{"compound": "InGaZnO₄ in a low-density amorphous state at 5.53 g/cm³", "system": "O atom (bonded to 2 Ga at 1.79 to 1.80 Å), non-defective cell, melt-quench realization 3", "method": "r2SCAN with semicore states", "remark": "such values missed their lab check; a learned potential made the glass", "electric quadrupole coupling constant C_Q of the O-17 nucleus [MHz]": -6.29}